Calculated properties

crystal  space group  case  theory  remark  result
BaSrAu<sub>2</sub>  P4/mmm  -  AM05  -  density of states within about 0.2 eV of the Fermi level 0.751 states/eV per atom
PtPd<sub>2</sub>Mg  P4/mmm  -  DFT-PBEsol  -  elastic constant C13 151.8 GPa; elastic constant C33 220.3 GPa; elastic constant C44 91.05 GPa; Poisson's ratio (Hill average) 0.343; longitudinal speed of sound in a polycrystal 4.563 km/s; transverse speed of sound in a polycrystal 2.232 km/s
Cd<sub>2</sub>ZnS<sub>2</sub>Te  P3m1  -  PET-OMAD-S (machine-learned potential)  -  lowest optical phonon at the zone centre (negative if imaginary) 31.65 cm⁻¹
GaAlSb<sub>2</sub>  Pmm2  -  DFT-PBEsol  doubtful  mean electronic relative permittivity 15.87; long-wavelength refractive index (mean over directions) 3.983
CaMg2Hg2  I4/mmm  on the lattice of CaMg2Au2  PET-MAD-S 1.6 (machine-learned potential)  -  lowest optical phonon at the zone centre (negative if imaginary) 58.65 cm⁻¹
zinc-blende SiGe  -  +1.5% strain applied along the [110] axis  GFN1-xTB (tight binding)  -  volume 23.3 Å³ per atom
Al<sub>2</sub>SeSCl<sub>2</sub>  P-1  -  DFT (LDA)  -  volume 23.2 Å³ per atom
Ir<sub>3</sub>Pd<sub>3</sub>Ge<sub>2</sub>Si  Amm2  -  OFR2  -  volume 14.6 Å³ per atom
Zr<sub>2</sub>Zn<sub>2</sub>Ag<sub>2</sub>InAl  P-4m2  -  DFT (LDA)  doubtful: it includes the strain energy of another functional's geometry  formation energy -0.16 eV per atom
GaAl6Sb3As4  C2/m  -  DFT-PBEsol  -  density 5.245 g/cm³; mean distance to the nearest neighbour 2.627 Å; lattice constant a 12.75 Å; lattice constant b 3.765 Å; lattice constant c 11.84 Å; β of the conventional cell 92.53 °
Sn2SiGe3  Imm2  -  SevenNet-l3i5 (machine-learned potential)  -  lowest optical phonon at the zone centre (negative if imaginary) 46.70 cm⁻¹
Ta<sub>2</sub>W<sub>3</sub>Ti<sub>2</sub>  R-3m  -  DFT-PBEsol  -  elastic constant C33 321.2 GPa; elastic constant C44 62.06 GPa; Poisson's ratio (Hill average) 0.357; longitudinal speed of sound in a polycrystal 4.591 km/s; transverse speed of sound in a polycrystal 2.165 km/s; elastic Debye temperature 286.9 K